First-principles data

crystal  symmetry  case  theory  remark  result
diamond cubic Si  Fd3̄m, no. 227  relaxation time approximation (RTA), T = 300 K  r²SCAN + Boltzmann transport (3- and 4-phonon and isotope scattering)  -  phonon frequency at 10% thermal conductivity accumulation 0.83 THz; phonon frequency at 50% thermal conductivity accumulation 2.9 THz; phonon frequency at 90% thermal conductivity accumulation 6.7 THz
wurtzite ZnO  -  F_O–N_O pair, charge state 0  r2SCAN  such values missed their lab check, which had only other elements  initial-state shift in Zn 2p core-electron binding energy (ΔCEBE) from its perfect-crystal value, for a single atom 1.3 Å from the defect center 0.29 eV; initial-state shift in Zn 2p core-electron binding energy (ΔCEBE) from its perfect-crystal value, for a single atom 2.2 Å from the defect center 0.47 eV; initial-state contribution to the Zn 2p XPS binding-energy shift from the pristine crystal, averaged over 2 atoms 2.6 Å from the defect centre -0.29 eV; initial-state contribution to the Zn 2p XPS binding-energy shift from the pristine crystal, averaged over 2 atoms 3.3 Å from the defect centre 0.55 eV; initial-state shift in Zn 2p core-electron binding energy (ΔCEBE) from its perfect-crystal value, for a single atom 3.4 Å from the defect center -0.22 eV; initial-state shift in Zn 2p core-electron binding energy (ΔCEBE) from its perfect-crystal value, for a single atom 4.5 Å from the defect center 0.10 eV
formation of [TaBr(OH)₄(H₂O)] and H₂O from [TaO(OH)₃(H₂O)₂], Br⁻ and H⁺ in aqueous solution  -  -  ωB97M-V/SMD//B3LYP-D4 with 12 explicit outer waters  not checked against measurements, and ωB97M-V/SMD's mean absolute error on binding constants is 1.8 log units  base-10 logarithm of the equilibrium constant at 25 °C -3.8; standard molar Gibbs energy of reaction at 25 °C 22.0 kJ/mol
HfZrO4  Pc  Si on Hf's site, polar orthorhombic phase, Hf and Zr in alternate (001) planes, charge +1, spin 1/2, about C1 symmetry, nucleus: O with 1 Si at 1.62 Å, 1 Zr at 2.33 Å and 1 Hf at 2.35 Å, 2.95 Å from the atom with the most spin  HSE06  -  ¹⁷O A-tensor eigenvalue of smallest magnitude -0.72 MHz; intermediate-magnitude principal value of the ¹⁷O hyperfine tensor -0.76 MHz; ¹⁷O A-tensor eigenvalue of largest magnitude -8.09 MHz; core-polarisation term of the isotropic ¹⁷O HFCC 1.80 MHz